interstitial H near the interface of amorphous Al2O3 on bixbyite In2O3(001), 2.6 Å into the bixbyite In2O3 from interface 2, bonded to 1 O at charge +1, bonded to 1 In at charge -1
functional: r2SCAN meta-GGA
remark: one site in one model; a metastable level in HSE06; the same calculation in HSE06 missed its lab check
ε(0/-1) − E_VBM of bixbyite In₂O₃: 1.53 eV